{"formula": "orthorhombic WMoTe4", "sg": "No. 51", "case": "freestanding sheet, 1-layer slab", "xc": "HSE06@PBE", "CBM depth below vacuum [eV]": 3.26}
{"formula": "monoclinic HfSnS4", "sg": "No. 12", "case": "freestanding sheet, 1-layer slab", "xc": "DFT-LDA", "CBM depth below vacuum [eV]": 6.54}
{"formula": "rhombohedral BiSbTe2Se", "sg": "No. 160", "case": "freestanding sheet, layer count 2", "xc": "PBE+D3(BJ)", "remark": "doubtful", "CBM depth below vacuum [eV]": 5.02}
{"formula": "monoclinic Sb3GaSe4Te2", "sg": "No. 8", "case": "freestanding sheet, 1-layer slab", "xc": "r2SCAN+D3(BJ)", "remark": "doubtful", "CBM depth below vacuum [eV]": 4.54}
{"formula": "hexagonal boron nitride", "sg": "No. 187", "case": "freestanding sheet, layer count 2", "xc": "rev-vdW-DF2", "remark": "doubtful", "CBM depth below vacuum [eV]": 1.65, "expt.": "BN (cubic, F-43m): electron affinity -0.3 eV"}
{"formula": "rhombohedral BiSbSe3", "sg": "No. 160", "case": "freestanding sheet, layer count 2", "xc": "hybrid DFT (HSE06)", "remark": "doubtful", "CBM depth below vacuum [eV]": 4.88}
{"formula": "antifluorite lithium telluride(111) surface", "sg": "No. 225", "case": "7.4 Å thick film", "xc": "PBE+D3(BJ)+SOC", "CBM depth below vacuum [eV]": 1.54}
{"formula": "orthorhombic Ga2AlNAs2(100) surface", "sg": "No. 44", "case": "3.7 Å thick film", "xc": "DFT (PBE)", "CBM depth below vacuum [eV]": 4.30}
{"formula": "Janus SnSSe", "sg": "No. 156", "case": "freestanding sheet, layer count 2", "xc": "DFT-LDA", "remark": "doubtful", "CBM depth below vacuum [eV]": 5.29}
{"formula": "orthorhombic Cs2LiCl3(110) surface", "sg": "No. 63", "case": "8.4 Å thick film", "xc": "PBE+D3", "CBM depth below vacuum [eV]": 0.91}
{"formula": "tetragonal Ga2PAs(100) surface", "sg": "No. 115", "case": "9.8 Å thick film", "xc": "DFT (PBEsol)", "CBM depth below vacuum [eV]": 4.35}
{"formula": "beta-thorium tetrachloride(110) surface", "case": "11.9 Å thick film", "xc": "DFT (PBEsol)", "CBM depth below vacuum [eV]": 4.45}